Simulation summary

Sb3Pd deposited on a-HfSiO4
functional: DFT (r2SCAN)
remark: a learned potential made the glass
vacuum work function of the separated metal slab: 4.38 eV
unrelaxed work of separation: 0.141 J/m^2

Fm-3m Pb(110) on Fddd SrN6(011)
functional: r²SCAN+rVV10 with HSE06 band edges
remark: this method failed a lab check: a barrier's change between two metals on one substrate
barrier height ΦBn: 1.43 eV
barrier height ΦBp: 3.48 eV

Cu(001) on In2O3(110) (bixbyite structure)
functional: r²SCAN+rVV10 with HSE06 band edges
barrier height ΦBn: -0.0376 eV

Nb2AlC(0001) [P63/mmc]/GeTe(111) [Fm-3m] interface
functional: r²SCAN+rVV10
shortest film–substrate distance: 2.68 Å
interface dipole: 0.656 eV

RuAl(110)/bixbyite-structured Sc2O3(110) stack
functional: r²SCAN+rVV10
interfacial distance: 2.16 Å

Co(0001) [P63/mmc]/MoTe2(0001) [P63/mmc] interface
functional: r²SCAN+rVV10
remark: this method failed a lab check: work of separation
work per unit area to separate the interface into two free surfaces: 1.19 J/m^2

PbClF(001) [P4/nmm]/MgO(100) [Fm-3m] interface
functional: r²SCAN+rVV10
work per unit area to separate the interface into two free surfaces: 0.351 J/m^2
shortest film–substrate distance: 2.83 Å
interface dipole: -0.0576 eV

NbB2/GaP(110) interface
functional: DFT (r2SCAN)
interface energy per unit area: 1.19 J/m^2

Y/Si(100) interface
functional: DFT (r2SCAN)
interface energy per unit area: -2.05 J/m^2

La6CoPb2 [Fm-3m]
functional: DFT (r2SCAN)
r2SCAN work of adhesion to Mg(0001): 1.11 J/m^2
r2SCAN interface energy with Mg(0001): 0.14 J/m^2
wetting ratio with the magnesium (0001) surface calculated using the r²SCAN meta-GGA: 0.908

Fd-3m HfW2(111) on P63/mmc Ru(0001)
functional: r²SCAN+rVV10
work per unit area to separate the interface into two free surfaces: 5.97 J/m^2
shortest film–substrate distance: 2.65 Å
ΔΦ (HfW2 relative to Ru): -0.0843 eV

Ca3Ti2O7(100) [Cmc21]/ZrO2(100) [P42/nmc]
functional: r²SCAN+rVV10 with HSE06 band edges
band offset VBM(Ca3Ti2O7) − VBM(ZrO2): -0.183 eV
band offset CBM(Ca3Ti2O7) − CBM(ZrO2): -1.84 eV

PbTe(111) [Fm-3m]/InP(111)B [F-43m], fit 2
functional: r²SCAN+rVV10 with HSE06 band edges
band offset VBM(PbTe) − VBM(InP): -0.280 eV
band offset CBM(PbTe) − CBM(InP): -1.28 eV

CdO(100) [Fm-3m]/BN(0001) [P63/mmc] interface
functional: r²SCAN+rVV10
work per unit area to separate the interface into two free surfaces: 0.475 J/m^2
shortest film–substrate distance: 1.56 Å
interface dipole: -0.586 eV

MoPt2-type VNi2, (001) surface, non-spin-polarized
functional: DFT (r2SCAN)
E_surf: 3.02 J/m^2

2D heterostructure GaS/PbFI
functional: HSE06 with r²SCAN's spin-orbit shift
calculated band gap of PbFI: 2.77 eV
calculated band gap of GaS: 3.30 eV